r2SCAN-D4//ωB97X-D3(BJ) gives gaseous CF3C≡CH (name: 3,3,3-trifluoropropyne) an adiabatic ionization energy of 11.49 eV.
B2GP-PLYP-D3(BJ)//ωB97X-D3(BJ) predicts that gaseous Mo(CNMe) (name: (methyl isocyanide)molybdenum) (remark: not checked against measurements; a ground state's spin is unsure; spin-contaminated) has an adiabatic ionization energy of 5.14 eV, a vertical electron affinity of 0.67 eV and an adiabatic electron affinity of 0.72 eV.
B2GP-PLYP-D3(BJ)//ωB97X-D3(BJ) gives gaseous GaH (name: gallium monohydride) (remark: not checked against measurements) an adiabatic ionization energy of 8.36 eV and a vertical electron affinity of 0.05 eV.
B2GP-PLYP-D3(BJ)//ωB97X-D3(BJ) gives gaseous VO(OH) (name: hydroxooxovanadium) (remark: not checked against measurements) an adiabatic ionization energy of 7.81 eV, a vertical electron affinity of 1.02 eV, an adiabatic electron affinity of 1.19 eV and an anion vertical detachment energy of 1.27 eV.
CCSD(T)//ωB97X-D3(BJ) gives gaseous InCl3(PH3) (name: trichloro(phosphine)indium) (remark: not checked against measurements; DFT may falsely share the charge between the ion's pieces) an adiabatic ionization energy (the cation is in loosely held pieces) of 9.77 eV.
r2SCAN-D4//ωB97X-D3(BJ) gives gaseous FCO (name: fluoroformyl radical) an adiabatic ionization energy of 9.50 eV.
ωB97M-V//ωB97X-D3(BJ) gives gaseous SnCl3(NMe3) (name: trichloro(trimethylamine)tin) (remark: not checked against measurements) an adiabatic ionization energy of 6.51 eV.
CCSD(T)//ωB97X-D3(BJ) gives gaseous Ti(OMe)3 (name: trimethoxotitanium) (remark: not checked against measurements) an adiabatic ionization energy of 6.56 eV.